First-principles data

In₂Zn₂PNO₂ [Pm] was studied in r2SCAN, where its mean distance from N to its 4 nearest neighbours equals 2.118 Å and its mean distance from P to its 4 nearest neighbours equals 2.350 Å.

Within r2SCAN, Al₂AsN [Cm] is found to have a mean distance from N to its 4 nearest neighbours of 1.948 Å and a mean distance from As to its 4 nearest neighbours of 2.424 Å.